Q: What does r2SCAN+rVV10//rev-vdW-DF2 give for dissociation of adsorbed AlF2I into AlF2* and I* on Al-terminated Al3Ti(110) (remark: this method puts whole depositions too far uphill)?
A: The reaction energy (each species adsorbed separately) is 0.29 eV.

Q: What does r2SCAN+rVV10//rev-vdW-DF2 give for CCH2CHC* + O* → CCHCHC* + OH* on Ru(0001) (remark: not checked against measurements)?
A: The reaction energy (each species adsorbed separately) is 0.34 eV.

Task: estimate the rev-vdW-DF2 result for the reaction cyclo[CCH2CH(O)CHCHCH]* → cyclo[CCHCH(O)CHCHCH]* + H* on Mo(110) (remark: not checked against measurements).
Answer: reaction energy (each species adsorbed separately) -0.27 eV

Task: estimate the optB88-vdW//rev-vdW-DF2 result for cyclo[C(CH2CH3)(SiI)CHCHCHCH]* → cyclo[C(CH2CH3)(Si)CHCHCHCH]* + I* on Ni-terminated δ-Ni2Si(100) (axes b < a < c) (remark: not checked against measurements).
Answer: reaction energy (each species adsorbed separately) -1.00 eV

Q: What does r2SCAN on r2SCAN+rVV10 geometries give for the reaction P=O + HF → P(F)-OH of one molecule with one P=O bond in amorphous phosphosilicate with a 1:8 phosphorus-to-silicon atom ratio (represented by Si32P4O74) (at an individual P=O group chosen for a low-lying transition state, bond distance 1.45 Å, target P bearing 4 O, the group's O linked to 1 P) (remark: the same calculation in r2SCAN+rVV10 missed its lab check on reaction energies; the glass is a bond-switching model)?
A: The reaction energy (from the free gas and the empty glass, negative if favourable) is -0.11 eV.

Task: estimate the RPBE//rev-vdW-DF2 result for the reaction CH3I* → CH3* + I* on Si-terminated tetragonal MoSi2(112) (remark: not checked against measurements).
Answer: reaction energy (each species adsorbed separately) -2.12 eV

Q: What does HSE06-D3(BJ)//r2SCAN+rVV10 with a ωB97M-V cluster correction give for the etch step (*Si)2(*SiF)Si• + ClF3(g) → (*Si)2(*SiF)SiF + ClF2(g) (the dangling bond taking F from ClF3) on Si(100)(2×1)-F, one F atop each dimer atom (in-plane supercell area: 1.18 nm2) (remark: not checked against measurements; other bonds change too)?
A: The reaction energy (from the separated reactants to the adsorbed products, before desorption) is -6.26 eV.

Task: estimate the optB88-vdW//rev-vdW-DF2 result for HCOOH* dissociation to COOH* + H* at the (111) surface of iridium (remark: not checked against measurements).
Answer: reaction energy (each species adsorbed separately) -0.64 eV

Task: estimate the ωB97M-V//r2SCAN+rVV10 result for the reaction Ru(PhEt)(Et-chd·H)* + H2 → RuH(PhEt)(Et-chd·H)* + H* (with that H on an atom that held the fragment) on OH-terminated amorphous SiO2 (4.1 groups/nm²) bearing O-Ru(PhEt)(Et-chd·H)* formed from Ru(PhEt)(Et-chd) and O-H* (1.45 nm² periodic slab model) (remark: not checked against measurements; a product has no bond to the surface, and might desorb; one patch of a glass that a learned potential made; other bonds change too; the precursor's own reaction is doubtful; the slab has a lower form).
Answer: reaction energy (from the separated reactants to the adsorbed products) -0.36 eV

Q: What does RPBE//rev-vdW-DF2 give for WOCl* dissociation to WO* + Cl* at the (110) surface of tungsten (remark: this method puts whole depositions too far uphill)?
A: The reaction energy (each species adsorbed separately) is 0.67 eV.

Task: estimate the r2SCAN+rVV10//rev-vdW-DF2 result for CH2CHCH* → CHCHCH* + H* on Al/Ir-terminated IrAl(110) (remark: not checked against measurements).
Answer: reaction energy (each species adsorbed separately) -0.50 eV

Q: What does r2SCAN+rVV10//rev-vdW-DF2 give for the formation of Al(CH3CH(CH2)CH3)3* and I* from Al(CH3CH(CH2)CH3)3I* on the Al3Ta(110) slab terminated by Al atoms (remark: this method puts whole depositions too far uphill)?
A: The reaction energy (each species adsorbed separately) is -0.14 eV.

Task: estimate the optB88-vdW//rev-vdW-DF2 result for SiClCH2CHCH2* → CH2CHCH2* + SiCl* on Si-terminated PtSi(011) (lattice parameters b < a < c) (remark: not checked against measurements).
Answer: reaction energy (each species adsorbed separately) 0.34 eV

Q: What does RPBE//rev-vdW-DF2 give for the reaction Mo(CO)* → Mo* + CO* on Mo/N-terminated β-Mo2N(001) (remark: this method puts whole depositions too far uphill)?
A: The reaction energy (each species adsorbed separately) is 0.17 eV.

Q: What does rev-vdW-DF2 give for CH3N(CH2)CH2O* + O* → CH3N(CH2)CHO* + OH* on Cu(111) (remark: not checked against measurements)?
A: The reaction energy (each species adsorbed separately) is -0.74 eV.

Task: estimate the optB88-vdW//rev-vdW-DF2 result for the reaction acac* → CH3C(O)CC(CH3)O* + H* on Al-terminated RuAl(100) (acac: acetylacetonate) (remark: not checked against measurements).
Answer: reaction energy (each species adsorbed separately) -0.07 eV

Q: What does rev-vdW-DF2 give for the surface reaction Al(C2H5)3Cl* + CoCl* ⟶ Al(C2H5)2Cl* + Co(C2H5)Cl* on the Al/Co-terminated CoAl(110) slab (remark: this method puts whole depositions too far uphill; the program warned about an electronic state)?
A: The reaction energy (each species adsorbed separately) is -0.34 eV.

Task: estimate the RPBE//rev-vdW-DF2 result for the reaction Al(N(CH3)2)2Cl* → Al(N(CH3)2)2* + Cl* on Al/Sc-terminated Al3Sc(111) (remark: this method puts whole depositions too far uphill).
Answer: reaction energy (each species adsorbed separately) -0.18 eV

Q: What does optB88-vdW//rev-vdW-DF2 give for the reaction SiCl2OCH(CH2N(CH3)2)(CH3)* → SiClOCH(CH2N(CH3)2)(CH3)* + Cl* on Ni/Si-terminated NiSi(010) (axes b < a < c) (remark: not checked against measurements; the surface itself rearranges)?
A: The reaction energy (each species adsorbed separately) is -0.18 eV.

Task: estimate the rev-vdW-DF2 result for the reaction Si2* → 2 Si* on Si-terminated MnP-type RhSi(011) (axes b < a < c) (remark: not checked against measurements).
Answer: reaction energy (each species adsorbed separately) -0.46 eV

Task: estimate the RPBE//rev-vdW-DF2 result for loss of one Cl atom from adsorbed SiCl2CH3 to the surface, forming SiClCH3* and Cl*, on Si-terminated WSi2(112) in the tetragonal phase (remark: not checked against measurements).
Answer: reaction energy (each species adsorbed separately) -0.17 eV

Task: estimate the rev-vdW-DF2 on r2SCAN+rVV10 geometries result for the reaction Si-N + NH3 → Si-NH2 + H-N of one molecule with one Si-N bond in amorphous Si3N4 (lowest found in a search over such bonds) (remark: the same calculation in r2SCAN+rVV10 missed its lab check on reaction energies; a learned potential made the glass; the attacked bond doesn't fully break).
Answer: reaction energy (from the free gas and the empty glass, negative if favourable) -0.18 eV

Task: estimate the rev-vdW-DF2//r2SCAN+rVV10 result for the reaction Hacac → C5H7O2* + H* (by C-H scission, with further changes of bonds; Hacac = acetylacetone (enol)) on clean (001) surface of C54-TiSi2 (1.57 nm² periodic slab model) (remark: not checked against measurements; other bonds change too; the slab has a lower form).
Answer: reaction energy (from the separated reactants to the adsorbed products) -1.03 eV

Task: estimate the r2SCAN+rVV10//rev-vdW-DF2 result for Co(CH2CHCH2)(CO)2(a) → Co(CH2CHCH2)(CO)(a) + CO(a) on the cobalt (0001) surface (remark: this method puts whole depositions too far uphill; its magnetic state may differ from rev-vdW-DF2's).
Answer: reaction energy (each species adsorbed separately) -0.16 eV